DFT results

At the RPBE ΔSCF on r²SCAN+rVV10 geometries level, a surface Rh atom (bonded to 9 Rh, and to N of the adsorbate; 0.1 Å above the adsorbate-free surface's top heavy atom; one of 2 alike) beside the adsorbed product of the step SiMe3(NMe2) → SiMe3* + NMe2* on pristine Rh(111) (adsorbate coverage of 1.01 per nm²) (remark: its lab check passed, but had no case like this; the product may have lower forms) shows a Rh 3d5/2 core-level binding energy relative to E_F (calibrated against one experimental peak) of 307.12 eV and a Rh 3d5/2 binding energy shift relative to the substrate peak of -0.10 eV.